Formula & Theory & Remark & Adsorption energy from the free atom (negative if bound) [eV] \\
\hline
P adatom on Pd(111) & r²SCAN+rVV10 & not checked against measurements; the slab's magnetism may be an artefact & -5.495 \\
Mg adatom on Al(110) & RPBE & the same calculation in r2SCAN+rVV10 missed its lab check on metal adatoms & -1.332 \\
a single W adatom on Cu(100) under 3% of biaxial compression & r²SCAN+rVV10 & this method missed its lab check on metal adatoms; the adatom is metastable, as it's lower once it enters or rearranges the surface; functionals disagree on its spin & -3.508 \\
a single P adatom on Rh(111) & RPBE & not checked against measurements & -5.104 \\
V adatom (single, isolated) on monolayer h-BN & PBEsol & the same calculation in r2SCAN+rVV10 missed its lab check on metal adatoms & -0.864 \\
individual tantalum atom adsorbed on the (111) surface of nickel under an equibiaxial compressive strain of 1.5% & r²SCAN+rVV10 & this method missed its lab check on metal adatoms & -6.436 \\
a single Mg adatom on Hf(0001) & RPBE & the same calculation in r2SCAN+rVV10 missed its lab check on metal adatoms; the slab's magnetism may be an artefact & -1.603 \\
Al adatom on Mg(0001) & RPBE & the same calculation in r2SCAN+rVV10 missed its lab check on metal adatoms & -1.862 \\
single W adatom on θ-TaN(0001), with a full layer of NH in the places of the next N & r²SCAN+rVV10 & this method missed its lab check on metal adatoms; the adatom is metastable, as it's lower once it enters or rearranges the surface; it has partly or wholly broken a bond of the surface; the program warned about an electronic state; the slab's magnetism may be an artefact; an idealized termination & -6.261 \\
Bi adatom on Re(0001) & r²SCAN+rVV10 & this method missed its lab check on metal adatoms & -3.855 \\
single Sb adatom on bare CoSi2(111), ending in a Si-Co-Si trilayer & RPBE & not checked against measurements & -3.284 \\
isolated Hf adatom on clean β-Si$_3$N$_4$(0001) & rev-vdW-DF2 & the same calculation in r2SCAN+rVV10 missed its lab check on metal adatoms; the adatom is metastable, as it's lower once it enters or rearranges the surface; the surface is metastable, as it has a lower form & -8.175 \\
a single Sb adatom on TiN(111), with a full layer of NH in the places of the next N & RPBE & not checked against measurements; it has partly or wholly broken a bond of the surface; an idealized termination & -0.764 \\
single Ni adatom on 1.5% biaxially tensile-strained Au(111) & r²SCAN+rVV10 & this method missed its lab check on metal adatoms & -3.123 \\
Ga adatom on Ti(0001) & RPBE & the same calculation in r2SCAN+rVV10 missed its lab check on metal adatoms & -2.895 \\
single Ni adatom on 3% biaxially tensile-strained Ag(111) & PBEsol & the same calculation in r2SCAN+rVV10 missed its lab check on metal adatoms & -3.073 \\